Computed values

crystal; symmetry; case; method; remark; result
Cd2HgTe3; -; (010) film, about 14 Å thick ({110} on the underlying cubic axes), with Se for the outermost Te; DFT (PBEsol); -; conduction band minimum below the vacuum level 4.57 eV
MgO4Zn3; P2_1/m, #11; (010) slab, 4.5 Å film; EV93; -; work function φ 4.04 eV
Cs2AgAs; Cmcm; neutral Cu interstitial, 32-atom cell, from the pure elements; SCAN+rVV10; doubtful: it includes the strain energy of another functional's geometry; ΔE_f 1.84 eV
MoWAu4; Amm2; -; EAM (force field); -; alloy formation enthalpy from the Cmcm parent compounds MoAu2 and WAu2 5.649 meV per atom